Simulation summary

At the r2SCAN+rVV10 level, WF6 adsorbed on TiN(111), with a full layer of O in the places of the next N, and H on one O in three (coverage 1.08 per nm², intact) (remark: an idealized termination) shows an E_def(surface) of 0.11 eV, an adsorbate strain energy (distortion/interaction analysis) of 0.21 eV, an interaction energy (E_int) of the distorted fragments, adsorbate and surface of -1.29 eV and a nonlocal dispersion component of E_ads of -0.27 eV.
According to r2SCAN+rVV10, O2 adsorbed at the bare (101) facet of anatase-phase TiO2 (coverage 0.86 per nm², intact) has an E_def(surface) of 0.01 eV, an adsorbate strain energy (distortion/interaction analysis) of 0.00 eV, an interaction energy (E_int) of the distorted fragments, adsorbate and surface of -0.26 eV, a nonlocal dispersion component of E_ads of -0.12 eV, a zero-point energy change upon adsorption (ΔZPE) of 0.02 eV and a maximum harmonic frequency of the adsorbate of 1611 cm-1.